Within DFT-r2SCAN, a dilute solid solution of phosphorus in Ta3AlC2 (P63/mmc) is found to have a solution enthalpy ΔH_sol of phosphorus of 0.68 eV, a solution energy of P at the solubility limit of 2.01 eV and a P solute misfit volume ΔV of -3.7 Å³.